Ti2NbMn3 (space group P4/mmm) by PET-OMat-S (machine-learned potential) -> volume 14 A^3/atom
Y3PdZn3Ge2 (space group P-62m) by DFT-PBEsol -> elastic stiffness c33 149.5 GPa, elastic stiffness c44 77.32 GPa, polycrystalline Poisson's ratio ν (Hill average) 0.270, polycrystalline longitudinal elastic wave velocity v_l 4.809 km s⁻¹, polycrystalline transverse sound velocity 2.699 km s⁻¹, Debye temperature Θ_D from the average sound velocity 335.3 K
RbNiBr3 (space group P63/mmc), neutral F interstitial, 30-atom cell by PBEsol+DMFT (remark: not the ground state) -> max. long-lived d moment (PM state) 1.852 Bohr magnetons, largest unscreened (instantaneous) d-shell local moment 1.895 Bohr magnetons
Bi2O7Te2 (space group C2/m, No. 12) by DFT-r2SCAN (remark: doubtful) -> hole effective mass (harmonic mean over directions) 1.515 m0
ordered Sn0.5Si0.3Ge0.2 (space group Cm, No. 8) by HSEsol -> electronic DOS in a window of about ±0.4 eV centered on the Fermi energy 0.037 states/eV per atom
Ni3Ru4 (space group C2/m, No. 12), (100) surface, 8.5 Å film by DFT-HSE06 (remark: doubtful: it includes the strain energy of another functional's geometry) -> E_surf 3.0 J m-2
ordered InP0.5Sb0.5 (space group P-1, No. 2), germanium incorporated on the phosphorus sublattice (Ge(P)) (6-fold site), 1 in 9 by DFT-HSE06 -> energy of substitution 0.4 eV
Al2InN3 (space group Imm2, No. 44), (100) surface, 9.6 Å film by DFT-HSE06 -> EA 3.4 eV
Mn6BGe2 (space group P-62m), neutral Mn vacancy (14-fold site), 27-atom cell, from the pure elements by DFT-HSE06 (remark: doubtful: it includes the strain energy of another functional's geometry) -> formation energy E_f 1.4 eV
hafnium(IV) sulfide (space group R-3m, No. 166), 2D form, 3 layers by DFT (LDA) -> cleavage energy E_cl 0.2 J m-2
Ta3Nb2W5 (space group P2/m), neutral Nb vacancy, 40-atom cell by DFT-r2SCAN -> electronic DOS in a window of about ±0.4 eV centered on the Fermi energy 0.755 states/eV per atom
In4SSe2Te3 (space group Cm, No. 8), bismuth incorporated on the tellurium sublattice (Bi(Te)) (site 1 of 3), 1 in 9 by SOGGA -> electronic DOS in a window of about ±0.4 eV centered on the Fermi energy 0.307 states/eV per atom
Pt3S5Se5Zr2 (space group P3m1, No. 156), neutral selenium vacancy defect (Vac(Se)) (site 5 of 5), 45-atom cell, from the pure elements by PET-MAD-S 1.6+D3(BJ) (machine-learned potential) -> formation energy E_f 3.2 eV
MoReS9TeW3 (space group Cm, No. 8) by r²SCAN+D3(BJ) -> net spin moment 0.1 Bohr magnetons per atom
SrZn (space group Pnma, No. 62) by vdW-DF3-opt2 -> electronic DOS in a window of about ±0.4 eV centered on the Fermi energy 0.900 states/eV per atom
Zn2CdInGa2 (space group P4mm) by r²SCAN+D3(BJ)-ATM (remark: doubtful) -> formation energy referenced to the P4/nmm phases of ZnInGa and ZnCdGa 3.867 meV/atom
GaAl2P3 (space group P31m), (10-10) surface, 11.6 Å film by optB88-vdW -> ionization potential 6.0 eV
In3La3NiPt2 (space group P-62m, No. 189), (10-10) surface, 13.1 Å film by DFT-HSE06 -> computed E_g 0.0 eV
Mg3ZnCd2S4Se2 (space group P1) by DFT-r2SCAN -> photon energy at which the absorption coefficient reaches 10 μm⁻¹ 3.927 eV, reflectance R at λ = 589 nm 16.41 %, RI at 589 nm 2.362, imaginary part of the refractive index at 589 nm 0.000, RI at 193 nm 2.377, imaginary part of the refractive index at 193 nm 1.447
M-carbon (C) (space group C2/m, No. 12) by DFT-PBEsol -> unit cell dimension a 9.133 Å, cell length b 2.509 Å, c lattice constant 4.126 Å
GaIr3Y2 (space group R-3m, No. 166), neutral gallium on the iridium site (Ga(Ir)), 24-atom cell, from the pure elements by DFT (LDA) (remark: doubtful: it includes the strain energy of another functional's geometry) -> formation energy E_f 0.3 eV
ScCo (space group Pm-3m), (110) surface, 10.9 Å film by DFT-PBEsol -> computed E_g 0.0 eV [measured: bulk ScCo (CsCl type, Pm-3m): band gap = 0 eV (a metal, no gap)]
Co2Sc2Si (space group C2/c, No. 15), (010) surface, 10.0 Å film by DFT-PBEsol -> workfunction 3.7 eV
CoRh4V4 (space group I4/mmm, No. 139), (001) surface, 7.3 Å film by DFT-r2SCAN -> ⟨d_NN⟩ 2.452 Å, extent of the slab's atomic coordinates along the surface normal 5.465 Å, minimum distance between any two atoms 2.326 Å